First-principles data

α-cristobalite SiO2(101) surface with 2.4 trimethylsiloxy groups/nm² and 2.4 OH/nm², etch step (*O)Si(CH3)3 + HF(g) → (*O)SiF(CH3)2 + CH4(g) (HF replacing CH3), periodic surface cell, 1.63 nm² in area; RPBE//r²SCAN+rVV10 (remark: not checked against measurements); adsorption energy before reaction (negative if bound) 0.01 eV; net reaction energy including product desorption, relative to the separated reactants -1.77 eV; most favorable ΔEr among the sites examined, with reactants and products both at infinite separation -2.22 eV; ΔE from separated reactants to adsorbed products, prior to desorption -1.64 eV
2×1 reconstruction of the clean Ge(001) surface, reaction SiHCl3(g) → SiCl3* + H* (dissociative adsorption) at neighbouring atoms of two dimers in one row (bare Ge and bare Ge), slab model with a 2.56 nm² lateral cell; HSE06-D3(BJ)//r²SCAN+rVV10 (remark: not checked against measurements); adsorption energy before reaction (negative if bound) -0.60 eV; E(product) − E(separated reactants) -1.69 eV
Si0.5Ge0.5(100)-2×1 with one H saturating the dangling bond of each dimer atom, etch step (*Si)2(*SiH)Ge(OH) + H2O(g) → (*Si)2Ge(OH)2 + *SiH2 (H2O breaking the Ge-Si dimer bond), at the germanium atom that originally has one 1.81 Å Ge-O bond and 2.40, 2.42 and 2.46 Å Ge-Si bonds, losing the 2.46 Å bond, 1.22 nm² per cell; HSE06-D3(BJ)//r²SCAN+rVV10 with a ωB97M-V cluster correction (remark: not checked against measurements; one random arrangement of the alloy); reactant adsorption energy (negative if bound) -0.48 eV; energy change on forming the product from the separated reactants -0.39 eV
amorphous HfO2 surface bearing 6.7 OH groups per nm², reaction O-H* + AlEt3 → O-AlEt2* + C2H6 (first ligand exchange), slab model with a 1.19 nm² lateral cell; rev-vdW-DF2//r²SCAN+rVV10 (remark: not checked against measurements; one patch of a glass that a learned potential made); adsorption energy before reaction (negative if bound) -1.66 eV; overall reaction energy, from separated reactants to separated products -2.99 eV; energy change from the separated reactants to the separated products, at the energetically preferred site found -3.24 eV; energy of the adsorbed products relative to the separated reactants, before desorption -3.28 eV; energy cost of desorbing the gaseous product from the surface 0.28 eV
bare β-Si3N4(10-10) slab, etch step CH3Cl(g) → CH3 (on 1 N) + Cl (on 1 Si), with the surface's N-Si parted (CH3Cl breaking its C-Cl bond), simulation box with 1.32 nm² in-plane area; HSE06-D3(BJ)//r²SCAN+rVV10 (remark: not checked against measurements); reactant adsorption energy (negative if bound) -1.26 eV; energy change on forming the product from the separated reactants -4.31 eV
otherwise H-terminated Si(001)-(2×1) with nonrebonded SB steps, reaction SiH2(g) → SiH2* (addition to dangling bonds; the Si atom bridges the two sites) at two neighbouring atoms of a step's edge (bare Si and bare Si), slab model with a 4.73 nm² lateral cell; HSE06-D3(BJ)//r²SCAN+rVV10 (remark: not checked against measurements; a structure isn't fully relaxed; its electronic state is in doubt; one of the step's bonds has already formed); adsorption energy before reaction (negative if bound) -2.82 eV
hydroxylated α-Al2O3(0001) surface (15.3 bridging OH nm⁻²), reaction O-H* + B2H6 → O-B2H5* + H2 (first ligand exchange), slab model with a 1.37 nm² lateral cell; rev-vdW-DF2//r²SCAN+rVV10 (remark: not checked against measurements); adsorption energy before reaction (negative if bound) -0.38 eV; energy change from the separated reactants to the separated products, at the energetically preferred site found -0.95 eV
fluorinated (10-10) facet of wurtzite-phase ZnO carrying 11.9 F per square nanometre, ligand transfer F* + HCl → Cl* + HF, which hands Cl to a top Zn atom (originally bonded to 4 F and 1 O), periodic surface cell, 1.34 nm² in area; HSE06-D3(BJ)//r²SCAN+rVV10 (remark: not checked against measurements; the surface is metastable, as it has a lower form); adsorption energy before reaction (negative if bound) -0.34 eV; net reaction energy including product desorption, relative to the separated reactants -0.65 eV; ΔE from separated reactants to adsorbed products, prior to desorption -0.52 eV
bilayer-stepped 4H-SiC(000-1):H surface, reaction CH3(g) + H* → CH4(g) (abstraction by a radical) at a surface Si atom at a step's edge, slab model with a 2.62 nm² lateral cell; r²SCAN+rVV10 (remark: not checked against measurements); adsorption energy before reaction (negative if bound) -0.12 eV; overall reaction energy, from separated reactants to separated products -0.78 eV; energy of the adsorbed products relative to the separated reactants, before desorption -0.93 eV; energy cost of desorbing the gaseous product from the surface 0.14 eV